Computed values

According to r²SCAN, the point defect V_As⁰ in tetragonal CaCu6As2 (P4/mmm) (36-atom supercell) has a density of states within about 0.4 eV of the Fermi energy of 0.294 states/eV per atom. At the HSE level, the (110) surface plane of orthorhombic MgVO3 (Cmcm) (thickness t = 9.3 Å) shows a computed bandgap of 3.55 eV. At the HISS level, the (110) surface plane of orthorhombic FePtCu (Imm2) (thickness t = 8.6 Å) (remark: doubtful) shows an E_vac − E_F of 4.86 eV. According to r²SCAN, rhombohedral Sc4Pt2Zn (R-3m) has a density of states within about 0.4 eV of the Fermi energy of 0.639 states/eV per atom. At the r²SCAN level, In substituting for Pd (next to 4 Ag and 8 Pd) in Pd4Ag (C2/m) (1 in 28) shows a density of states within about 0.4 eV of the Fermi energy of 1.244 states/eV per atom. According to r²SCAN, orthorhombic Cs2RbI3 (Immm) has a conduction-band effective mass of 0.36 m₀. At the GGA-PBEsol level, tetragonal Ti4WCo3 (P4/mmm) shows a density of states within about 0.4 eV of the Fermi energy of 1.011 states/eV per atom. At the WC level, the (11-20) surface of LaAu2ZnAl2 (P-3m1) (4.4 Å film) shows an E_vac − E_F of 3.85 eV. According to GGA-PBEsol, P substituting for S (next to 2 Be) in BeHgZnS3 (Imm2) (1 in 15) has a computed maximum bandgap in the neighbourhood of the Fermi energy of 1.084 eV and a computed HOMO-LUMO gap of 0.000 eV. At the HSEsol level, the (10-10) surface plane of D019 Ti3Sn (thickness t = 10.1 Å) shows a computed bandgap of 0.00 eV. At the BEEF-vdW level, monoclinic Ta3Mo (P2_1/m) (remark: doubtful: it includes the strain energy of another functional's geometry) shows an E_f of -0.10 eV/atom. At the optB86b-vdW level, a nanosheet of monoclinic SnPt2S2Se4 (C2/m) (number of layers: 1) shows a computed smallest valence-to-conduction band gap at the same k-point of 1.796 eV.